DFT results

compound & symmetry & experiment & theory & remark & result \\
\hline
C₂H₅O₃Re & P2₁/c, no. 14 & - & rVV10 & doubtful & mean electron effective mass 5.18 m_e \\
BeMnS2 & I-42d & - & r2SCAN & - & volume 17.6 Å³/atom \\
chalcopyrite CdSiP₂ & - & smallest direct gap 2.75 eV (chalcopyrite, 300 K, A, B, C transitions unresolved, electroreflectance) & r2SCAN0+SOC & - & theoretical smallest direct gap 2.803 eV \\
Ir₄CuAl₃ & Pmmm, no. 47 & - & r2SCAN & - & bulk modulus 252 GPa \\